DFT results

crystal; symmetry; case; theory; result
Ti2Mo3; R-3m; (11-20) surface, 6.6 Å film; r²SCAN+SOC; work function Φ 4.66 eV
Sr3BiO6; R-3, rhombohedral; neutral point defect Sr(Bi) (site 2 of 2), 40-atom cell, from the pure elements; PET-OMAD-S (machine-learned potential); formation enthalpy 2.41 eV